Simulation summary

| Formula | Space group | Theory | Result | experimental value |
|---|---|---|---|---|
| TaZnAl | Cmcm | r²SCAN | crystallographic density D$_x$ 10.14 g/cm^3; formation energy with respect to competing phases -50 meV atom⁻¹; cohesive energy 4.68 eV/atom; density of states at the Fermi level 0.18 per eV per atom | - |
| Nb$_2$CuAl$_3$ intermetallic | P4$_3$32 | r²SCAN | crystallographic density D$_x$ 6.07 g/cm^3; formation energy with respect to competing phases -85 meV atom⁻¹; cohesive energy 5.09 eV/atom; density of states at the Fermi level 0.12 per eV per atom | - |
| Li3FeF6 | R-3 | r²SCAN | crystallographic density D$_x$ 3.06 g/cm^3; formation energy with respect to competing phases 17 meV atom⁻¹; cohesive energy 4.41 eV/atom | - |
| NbN | P-62m | r²SCAN | crystallographic density D$_x$ 7.75 g/cm^3; formation energy with respect to competing phases -103 meV atom⁻¹; cohesive energy 6.95 eV/atom; density of states at the Fermi level 0.12 per eV per atom | NbN (NaCl type, Fm-3m): cohesive energy = 7.49 eV per atom; NbN (fcc, Fm-3m): density = 8.47 g/cm³ |
| LaIrGe$_3$ (lanthanum iridium germanide) | I4mm | r²SCAN | crystallographic density D$_x$ 9.12 g/cm^3; formation energy with respect to competing phases -57 meV atom⁻¹; cohesive energy 5.30 eV/atom; density of states at the Fermi level 0.28 per eV per atom | - |
| CaAuBi intermetallic | P6$_3$mc | r²SCAN+rVV10 | crystallographic density D$_x$ 9.60 g/cm^3; formation energy with respect to competing phases 39 meV atom⁻¹; cohesive energy 3.59 eV/atom; density of states at the Fermi level 0.05 per eV per atom | - |
| LiCoSbO4 | Imma | r²SCAN | crystallographic density D$_x$ 5.24 g/cm^3; formation energy with respect to competing phases 36 meV atom⁻¹; cohesive energy 4.52 eV/atom | - |
| Ti$_4$NiC$_2$ (titanium nickel carbide) | Cmcm | r²SCAN | crystallographic density D$_x$ 5.26 g/cm^3; formation energy with respect to competing phases 39 meV atom⁻¹; cohesive energy 6.24 eV/atom; density of states at the Fermi level 0.48 per eV per atom | - |
| SrCuF$_4$ (strontium copper fluoride) | I4/mcm | r²SCAN | crystallographic density D$_x$ 4.45 g/cm^3; formation energy with respect to competing phases -11 meV atom⁻¹; cohesive energy 4.59 eV/atom | - |
| Co$_3$H$_2$Sb$_3$Zr$_3$ | P$\bar{6}$2m | r²SCAN | crystallographic density D$_x$ 8.35 g/cm^3; formation energy with respect to competing phases 162 meV atom⁻¹; cohesive energy 4.43 eV/atom; density of states at the Fermi level 0.29 per eV per atom | - |
| Cd2Zn2Te3S | C2 | r²SCAN+rVV10 | crystallographic density D$_x$ 5.59 g/cm^3; formation energy with respect to competing phases 47 meV atom⁻¹; cohesive energy 2.66 eV/atom | - |
| As$_2$Co$_2$O$_5$ | P$\bar{1}$ | r²SCAN+U | crystallographic density D$_x$ 4.76 g/cm^3 | - |
| HfNiGe | Pnma | r²SCAN | crystallographic density D$_x$ 11.33 g/cm^3; formation energy with respect to competing phases 37 meV atom⁻¹; cohesive energy 5.73 eV/atom; density of states at the Fermi level 0.12 per eV per atom | - |
| ordered Cd$_{0.8}$Zn$_{0.2}$Se | I$\bar{4}$ | r²SCAN | crystallographic density D$_x$ 5.50 g/cm^3; formation energy with respect to competing phases 4 meV atom⁻¹; cohesive energy 2.62 eV/atom | - |
| Sc$_3$AgO (scandium silver oxide) | I4/mcm | r²SCAN | crystallographic density D$_x$ 5.09 g/cm^3; formation energy with respect to competing phases -72 meV atom⁻¹; cohesive energy 5.03 eV/atom; density of states at the Fermi level 0.27 per eV per atom | - |
| SrCdGe (strontium cadmium germanide) | Pnma | r²SCAN | crystallographic density D$_x$ 5.89 g/cm^3; formation energy with respect to competing phases -36 meV atom⁻¹; cohesive energy 2.81 eV/atom; density of states at the Fermi level 0.09 per eV per atom | - |